r2SCAN+U run on CrTiVO6 (space group P42nm) (remark: has imaginary modes) finished: min. phonon freq. (imag. as negative) = -151 1/cm, highest lattice vibrational frequency = 806 1/cm
r²SCAN run on Ti3SnO8 (space group Immm) (remark: has imaginary modes) finished: min. phonon freq. (imag. as negative) = -93 1/cm, highest lattice vibrational frequency = 813 1/cm, highest LO phonon frequency at Γ = 798 1/cm
r2SCAN+U run on MnO₅SrTa (space group C2/c) (remark: has imaginary modes) finished: min. phonon freq. (imag. as negative) = -25 1/cm, highest lattice vibrational frequency = 890 1/cm
r²SCAN run on BiInO₂ (space group P6₃/mmc) (remark: has imaginary modes) finished: min. phonon freq. (imag. as negative) = -50 1/cm
r²SCAN run on AlGeLaO₅ (space group C2/c) (remark: has imaginary modes) finished: min. phonon freq. (imag. as negative) = -11 1/cm, highest lattice vibrational frequency = 847 1/cm, highest LO phonon frequency at Γ = 847 1/cm
r²SCAN run on GeLa₂O₈Ru (space group C2) (remark: has imaginary modes) finished: min. phonon freq. (imag. as negative) = -82 1/cm, highest lattice vibrational frequency = 797 1/cm, highest LO phonon frequency at Γ = 795 1/cm
r²SCAN run on Ag₂HfO₈P₂ (space group P3̄) (remark: has imaginary modes) finished: min. phonon freq. (imag. as negative) = -39 1/cm, highest lattice vibrational frequency = 1219 1/cm, highest LO phonon frequency at Γ = 1219 1/cm
r2SCAN+rVV10 run on Pb4SeBr6 (space group Imm2) (remark: has imaginary modes) finished: min. phonon freq. (imag. as negative) = -30 1/cm, highest lattice vibrational frequency = 203 1/cm, highest LO phonon frequency at Γ = 203 1/cm